First-principles data

r²SCAN shifted to the HSE06 gap gives Li2AgP2O7 in C2/c a refractive index at long wavelengths of 1.71, an electronic permittivity of 2.92, a refractive index at 589 nm of 1.81, a birefringence at long wavelengths of 0.027, a birefringence at 589 nm of 0.128 and an onset of direct absorption at 1 per μm of 2.44 eV. DFT-r2SCAN gives Pb4(BO3)2(SO4) in P21/c, no. 14 a mean Bader charge (Pb) of 1.47 e, a mean Bader charge (B) of 2.40 e, a mean Bader charge (S) of 4.04 e and a mean Bader charge (O) of -1.47 e. DFT-r2SCAN predicts that K2NaIrF6 in I4/m has an electron effective mass of 2.30 m_e. r²SCAN+rVV10 predicts that C18H2BrClF10 in P-1, no. 2 has a field gradient Vzz (Br) of 76.4 ×10²¹ V/m², a field gradient's asymmetry (Br) of 0.09, a quadrupole coupling size (Br) of 570 MHz, a highest NQR line (Br) of 286 MHz, a field gradient Vzz (Cl) of 36.6 ×10²¹ V/m² and a field gradient's asymmetry (Cl) of 0.12. DFT-r2SCAN gives Y2Pt6Ge in P-3m1, no. 164 a volume of 17.9 Å³/atom. DFT-r2SCAN gives Ba2PdGa2 in C2/m, no. 12 a formation energy of -0.54 eV/atom. DFT-r2SCAN predicts that MgNi2Si2 in Cmcm, no. 63 has a nearest neighbours (Ni–Si) of 2.26 Å and a nearest neighbours (Mg–Ni) of 2.72 Å. DFT-r2SCAN gives Pd2ZrO6 in P-31m, no. 162 a hole mass (in the ab plane) of 3.6 m_e and a hole mass (along c) of 2.3 m_e.